DFT results

We ran r2SCAN+U and HSE06 on BaFe2(PO4)2 (P1) and found that its high-frequency dielectric constant is 3.13, its phonon contribution to the static permittivity is 6.84, its real part of the refractive index is 1.77, its birefringence δ is 0.085, its R (below Eg) is 0.077 and its electronic polarizability volume is 16.0 Å³ per formula unit. We ran HSE06 with spin–orbit coupling on electrons in Ag2HgSiSeS3 (Cm) and found that its Seebeck coefficient at 900 K and a carrier concentration of 1e+18 cm⁻³ is -440 μV K⁻¹, its Seebeck coefficient at 900 K and a carrier concentration of 1e+19 cm⁻³ is -249 μV K⁻¹ and its Seebeck coefficient at 900 K and a carrier concentration of 1e+20 cm⁻³ is -106 μV K⁻¹. When holes in (NH4)2SrFe(CN)6 (P21/c) is calculated with HSE06 with spin–orbit coupling (remark: The holes are so heavy that they may hop rather than move in bands, which the calculation assumes), the Seebeck coefficient at 300 K and a carrier concentration of 1e+18 cm⁻³ is 759 μV K⁻¹, the Seebeck coefficient at 300 K and a carrier concentration of 1e+19 cm⁻³ is 560 μV K⁻¹, the Seebeck coefficient at 300 K and a carrier concentration of 1e+20 cm⁻³ is 362 μV K⁻¹ and the Seebeck coefficient at 300 K and a carrier concentration of 1e+21 cm⁻³ is 168 μV K⁻¹. When Cu2RhZr (I4/mmm) is calculated with r²SCAN, the plasma frequency is 4.7 eV, the rms electron speed at EF is 0.61 ×10⁶ m/s, the D(EF) including both spins is 0.34 per eV per atom, the electron-phonon interaction constant λel-ph is 0.25, the electron–phonon transport coupling constant λtr is 0.25 and the median phonon energy weighted by α_tr²F(ω)/ω is 17 meV.